1. reaction Ti(NH2)CpCl2* → TiCp(NH)Cl2* + H* on N/Ti-terminated TiN(100): optB88-vdW//rev-vdW-DF2 (remark: this method puts whole depositions too far uphill) energy of reaction with all species adsorbed separately 0.87 eV
2. silicon (100) surface in the 2×1 reconstruction with one fluorine atom at each end of every dimer, etch step (*Si)2(*SiF)SiF + H2O(g) → (*Si)2SiF(OH) + *SiHF (H2O breaking the Si-Si dimer bond), 1.18 nm² surface cell: HSE06-D3(BJ)//r²SCAN+rVV10 with a ωB97M-V cluster correction (remark: r2SCAN+rVV10 missed its lab check on barriers) reaction barrier measured from the adsorbed initial state 1.15 eV, energy of the transition state with respect to the infinitely separated reactants 0.68 eV, reverse barrier height 2.02 eV
3. orthorhombic ScNiSn (space group Pnma), r2SCAN-relaxed structure, b < a < c: r²SCAN + Boltzmann transport with a constant mean free path (remark: this method missed its lab check; so anisotropic that a polycrystal's value can lie far from the mean) weak-field ordinary Hall coefficient at 295 K with the magnetic field along the a axis 5.54 ×10⁻¹⁰ m³/C, normal Hall coefficient at 295 K (low field along b, negative for n-type conduction) 1.65 ×10⁻¹⁰ m³/C, 295 K low-field ordinary Hall coefficient (B along c, electrons negative, holes positive) 3.24 ×10⁻¹⁰ m³/C, directional mean of the ordinary Hall coefficient for ω<sub>cτ</sub> ≪ 1 at 295 K (R<sub>H</sub> < 0 for electrons) 3.48 ×10⁻¹⁰ m³/C
4. anatase TiO<sub>2</sub> (space group I4<sub>1</sub>/amd), point defect Mo<sub>i</sub>: DD-RSH-CAM (remark: a lower state may be missing; an unsure finite-size correction; this method missed its lab check on levels) emission linewidth at 300 K for electron capture by the +6 charge state 0.75 eV